Calculated properties

With vdW-DF, we obtain for molybdenum diphosphide in #194 a density of states within about 0.4 eV of the Fermi level of 0.766 states/eV per atom.
Calculations on W3FeB8 in #156 with DFT-LDA yield a density of states within about 0.4 eV of the Fermi level of 0.318 states/eV per atom, a spin polarisation near the Fermi level of -16.96 % and a largest spin moment on one atom of 1.290 μB.
Calculations on Sc3HfCu8 in R3m (on the lattice of Sc3HfIr8) with DFT-LDA yield a density of states within about 0.4 eV of the Fermi level of 0.940 states/eV per atom.
With MS2, we obtain for Li2NbSe2 in P-4m2 (P-4m2 order with 67% unlike pairs) a density of states within about 0.4 eV of the Fermi level of 0.849 states/eV per atom.
With PW91, we obtain for ordered Hf0.5Zr0.5N in #129 a density of states within about 0.4 eV of the Fermi level of 0.306 states/eV per atom.
Calculations on Mn2CoPdNi12 in I4/mmm with WC yield a density of states within about 0.4 eV of the Fermi level of 1.288 states/eV per atom, a spin polarisation near the Fermi level of -31.84 % and a largest spin moment on one atom of 3.078 μB.
Calculations on ordered W0.5Mo0.5N in #156 (P3m1 order with 6% unlike pairs) with optB88-vdW yield a density of states within about 0.4 eV of the Fermi level of 0.398 states/eV per atom.
With DFT (PBE), we obtain for Mn3AlC in #221 (spins ferromagnetic) a density of states within about 0.4 eV of the Fermi level of 0.844 states/eV per atom, a spin polarisation near the Fermi level of -30.60 % and a largest spin moment on one atom of 1.322 μB. When Mn3AlC (perovskite type, Pm-3m) is measured, the ordered moment is 1.25 μB (for Mn).
Calculations on Zr2WSiO8 in #160 (+1.5% uniaxial strain along [0001]) with r2SCAN meta-GGA (remark: doubtful: the average over energy may be far from the value at the Fermi level itself, and can even change the other way) yield a density of states within about 0.4 eV of the Fermi level of 0.338 states/eV per atom.
Calculations on Ta2SiS in #38 with DFT (PBEsol) yield a density of states within about 0.4 eV of the Fermi level of 0.598 states/eV per atom.
Calculations on ordered Ta0.25Nb0.75Co2 in #160 (+2% biaxial strain in the (0001) plane) with DFT (PBE) yield a density of states within about 0.4 eV of the Fermi level of 1.601 states/eV per atom, a spin polarisation near the Fermi level of -8.72 %, a largest spin moment on one atom of 0.508 μB and a mean in-plane stress, positive in tension of 8.121 GPa.
With DFT (PBE), we obtain for Co2Si-type dinickel germanide (remark: doubtful: the average over energy may be far from the value at the Fermi level itself, and can even change the other way) a density of states within about 0.4 eV of the Fermi level of 0.492 states/eV per atom.
Calculations on W3Mo5N8 in P-3m1 (at 3 GPa) with PW91 yield a density of states within about 0.4 eV of the Fermi level of 0.389 states/eV per atom.
Calculations on TaMo3As4 in Pmm2 with DFT (PBE) yield a density of states within about 0.4 eV of the Fermi level of 0.508 states/eV per atom.
With DFT (PBE), we obtain for ordered Ga0.875Al0.125Bi in #115 (remark: doubtful) a density of states within about 0.4 eV of the Fermi level of 0.109 states/eV per atom.
With PBE+D3(BJ), we obtain for Mo3ReS4Se4 in P3m1 (+1% biaxial strain in the (0001) plane) (remark: doubtful) a density of states within about 0.4 eV of the Fermi level of 0.283 states/eV per atom.
Calculations on Ni3Au4 in #8 (spins ferromagnetic) with WC yield a density of states within about 0.4 eV of the Fermi level of 1.128 states/eV per atom, a spin polarisation near the Fermi level of -43.78 % and a largest spin moment on one atom of 0.528 μB.
With rev-vdW-DF2, we obtain for NbW2MoS8 in #156 (-1.5% biaxial strain in the (0001) plane, other dimensions held) a density of states within about 0.4 eV of the Fermi level of 0.208 states/eV per atom, an energy relative to the unstrained cell of 7.648 meV/atom and a mean in-plane stress, positive in tension of -4.378 GPa.
Calculations on ordered Ta0.5Nb0.5C in #174 (-1.6% biaxial strain in the (0001) plane) with DFT (PBEsol) yield a density of states within about 0.4 eV of the Fermi level of 0.511 states/eV per atom, an energy relative to the unstrained cell of 7.722 meV/atom and a mean in-plane stress, positive in tension of -7.002 GPa.
With r2SCAN meta-GGA, we obtain for klockmannite CuSe in P63/mmc (+1.5% biaxial strain in the (0001) plane, other dimensions held) a density of states within about 0.4 eV of the Fermi level of 0.356 states/eV per atom, an energy relative to the unstrained cell of 5.218 meV/atom and a mean in-plane stress, positive in tension of 2.886 GPa.
Calculations on ordered TaTiS2.5Se1.5 in #6 with PBE+D3(BJ) (remark: doubtful) yield a density of states within about 0.4 eV of the Fermi level of 0.577 states/eV per atom.
Calculations on Sr4SbNbS8 in #12 with DFT (PBE) (remark: doubtful: the average over energy may be far from the value at the Fermi level itself, and can even change the other way) yield a density of states within about 0.4 eV of the Fermi level of 0.193 states/eV per atom.
With DFT (PBEsol), we obtain for Li4Sr in #194 (+2.4% uniaxial strain along [0001]) a density of states within about 0.4 eV of the Fermi level of 0.642 states/eV per atom.
Calculations on TiW2NbO8 in #10 (+2% biaxial strain in the (010) plane) with DFT (PBEsol) yield a density of states within about 0.4 eV of the Fermi level of 0.467 states/eV per atom, an energy relative to the unstrained cell of 12.65 meV/atom and a mean in-plane stress, positive in tension of 9.269 GPa.
Calculations on ordered TiVS3.5Se0.5 in #6 with r2SCAN+rVV10 yield a density of states within about 0.4 eV of the Fermi level of 0.231 states/eV per atom, a spin polarisation near the Fermi level of -10.96 % and a largest spin moment on one atom of 1.021 μB.
Calculations on NiCo3Si8 in Cmmm with DFT (PBE) yield a density of states within about 0.4 eV of the Fermi level of 0.288 states/eV per atom.
With DFT (PBE), we obtain for V2TaTiC4 in #13 (-1.5% biaxial strain in the (100) plane) a density of states within about 0.4 eV of the Fermi level of 0.407 states/eV per atom and a mean in-plane stress, positive in tension of -9.616 GPa.
Calculations on TaSi2C3 in #156 (-0.5% biaxial strain in the (11-20) plane) with DFT (PBE) yield a density of states within about 0.4 eV of the Fermi level of 0.283 states/eV per atom, an energy relative to the unstrained cell of 0.872 meV/atom and a mean in-plane stress, positive in tension of -2.336 GPa.
With DFT-LDA, we obtain for RbVNiO6 in #74 (remark: doubtful) a density of states within about 0.4 eV of the Fermi level of 0.671 states/eV per atom and a spin polarisation near the Fermi level of -21.69 %.
With revPBE, we obtain for TiIrNi2Si8 in #65 a density of states within about 0.4 eV of the Fermi level of 0.330 states/eV per atom.
Calculations on Ru3Co6Cu5 in #156 (-0.5% uniaxial strain along [0001]) with DFT (PBEsol) yield a density of states within about 0.4 eV of the Fermi level of 0.990 states/eV per atom, a spin polarisation near the Fermi level of -21.01 %, a largest spin moment on one atom of 1.595 μB, an energy relative to the unstrained cell of 0.364 meV/atom and a uniaxial stress, positive in tension of -1.440 GPa.
With DFT (PBE), we obtain for ordered In0.5Ga0.25Al0.25O in #162 (-1% biaxial strain in the (0001) plane) (remark: doubtful) a density of states within about 0.4 eV of the Fermi level of 0.039 states/eV per atom.